First-principles data

gaseous SbCl2(OEt), name: dichloro(ethoxo)antimony
functional: r²SCAN-D4//ωB97X-D3(BJ)
remark: not checked against measurements; the ion is at best metastable
adiabatic ionization energy: 9.40 eV

gaseous Hf(OMe)3(NHMe2), name: (dimethylamine)trimethoxohafnium
functional: ωB97M-V//ωB97X-D3(BJ)
remark: not checked against measurements
adiabatic ionization energy: 3.92 eV

gaseous NiBr, name: nickel monobromide
functional: PBE0-D3(BJ)//ωB97X-D3(BJ)
remark: not checked against measurements; a ground state's spin is unsure
adiabatic ionization energy: 8.83 eV

gaseous ZrCl3(SMe2), name: trichloro(dimethyl sulfide)zirconium
functional: ωB97M-V//ωB97X-D3(BJ)
remark: not checked against measurements
adiabatic ionization energy: 6.18 eV